Simulation summary

2H-SnS$_2$ (space group P$\bar{3}$m1, No. 164), -4.5% biaxial strain parallel to (0001)
functional: rev-vdW-DF2
strain-induced change in total energy: 47.14 meV per atom
mean in-plane stress σ$_∥$ (positive = tensile): -7.766 GPa